Computed values

HSE06 + SOC gives Hg$_{2}$Ge$_{2}$AsP$_{3}$ (space group C2, No. 5) a n$_{i}$(300 K) of 7e+13 cm⁻³, a n$_{i}$(600 K) of 3.2e+16 cm⁻³ and a n$_{i}$(900 K) of 3.8e+17 cm⁻³.
r²SCAN + SOC predicts that electrons in the conduction band of Ca$_{2}$NBr (calcium nitride bromide) (space group R$\bar{3}$m, No. 166) has a thermopower S with 1e+18 carriers/cm³ at 900 K of -685 μV K⁻¹, a thermopower S with 1e+19 carriers/cm³ at 900 K of -486 μV K⁻¹, a thermopower S with 1e+20 carriers/cm³ at 900 K of -291 μV K⁻¹ and a thermopower S with 1e+21 carriers/cm³ at 900 K of -119 μV K⁻¹.
r2SCAN gives Ta$_{8}$W (space group I4/mmm, No. 139) a T$_{c}$ (μ* = 0.10) of 7.2 K and a T$_{c}$ (μ* = 0.16) of 4.2 K.
r²SCAN+U predicts that CaCr$_{2}$O$_{4}$ (calcium chromite) (space group Pmmn, No. 59) (evaluated at temperature T = 600 K) has a median velocity of phonons carrying heat along the worst-conducting direction of 3.0 km s⁻¹ and a median τ of heat-carrying phonons along the direction of lowest κ of 6.0 ps.
HSE06 + SOC predicts that electrons in the conduction band of ScWN$_{3}$ (space group P2$_{1}$/m, No. 11) has a thermopower S with 1e+18 carriers/cm³ at 300 K of -460 μV K⁻¹, a thermopower S with 1e+19 carriers/cm³ at 300 K of -266 μV K⁻¹, a thermopower S with 1e+20 carriers/cm³ at 300 K of -103 μV K⁻¹ and a thermopower S with 1e+21 carriers/cm³ at 300 K of -52 μV K⁻¹.
r²SCAN + SOC gives holes in AgCdInSe3 (space group Cm) (remark: The undoped crystal's own electrons and holes change the coefficient by 10 μV/K or more up to 10¹⁸ per cm³ at 300 K, up to 10¹⁹ at 600 K and up to 10²⁰ at 900 K, and the second set's often at heavier doping and lower temperature too. Those values, of which some even have their sign reversed, hang on the gap, and on giving electrons and holes the same relaxation time. r2SCAN usually makes a gap too narrow. HSE06 gives these bands a gap of 0.71 eV) a thermopower S with 1e+18 carriers/cm³ at 900 K of -76 μV K⁻¹, a thermopower S with 1e+19 carriers/cm³ at 900 K of 23 μV K⁻¹, a thermopower S with 1e+20 carriers/cm³ at 900 K of 239 μV K⁻¹ and a thermopower S with 1e+21 carriers/cm³ at 900 K of 87 μV K⁻¹.
r2SCAN gives CaBe$_{2}$P$_{2}$ (space group P$\bar{3}$m1, No. 164) an average on-site IFC (Ca) of 103 N/m, an average on-site IFC (Be) of 98 N/m and an average on-site IFC (P) of 166 N/m.
HSE06 gives SrCaMgAsP (space group Cmc21) an electronic contribution to the dielectric constant of 7.17, an index of refraction of 2.68, a linear birefringence of 0.037, a normal-incidence reflectance below the band gap of 0.208 and an electronic contribution to the polarizability of 20.6 Å³ per formula unit.